* amorphous phase of In-Ga-Zn-O with 10:1:1 cation stoichiometry, O atom (bonded to 2 In and 1 Ga; 3.22 Å from the defect) at an O vacancy with one H 2.5 Å away (charge -1; as H on metal; the missing O was bonded to 3 In and 1 Ga; the metals nearest to the vacant site are Ga at 1.6 Å, In at 2.1 Å, In at 2.2 Å, In at 2.4 Å and In at 3.6 Å): r²SCAN (remark: not checked against measurements; a learned potential made the glass; the structure isn't a minimum in HSE06; metals trap two of the electrons, and in HSE06 such forms are almost never as stable as charge +1; without the cell's charged background, about 0.2 eV higher per unit of positive charge; with the core hole its sign may differ) initial-state O 1s binding-energy shift (relative to its element's mean in the defect-free film) -0.26 eV, initial-state O 1s binding-energy shift (relative to the same atom without the defect) -0.09 eV
* amorphous Ga-Zn-O with Ga:Zn = 2:1, O atom (bonded to 2 Ga and 1 Zn; 3.58 Å from the defect) at an O vacancy (charge +2; the missing O was bonded to 2 Ga and 1 Zn; nearest metals Ga at 1.8 Å, Zn at 2.3 Å, Ga at 2.4 Å, Ga at 3.1 Å and Ga at 3.1 Å): r²SCAN (remark: not checked against measurements; a learned potential made the glass; without the cell's charged background, about 0.2 eV higher per unit of positive charge; with the core hole its sign may differ) initial-state O 1s binding-energy shift (relative to its element's mean in the defect-free film) 0.20 eV, initial-state O 1s binding-energy shift (relative to the same atom without the defect) -0.07 eV